Computed values

When stannite Cu2CdSnSe4 (I-42m, No. 121) ((001) in-plane biaxial strain of +1%, no out-of-plane cell relaxation) is calculated with DFT (PBEsol) (remark: doubtful), the ⟨σ∥⟩ (tension positive) is 1.250 GPa.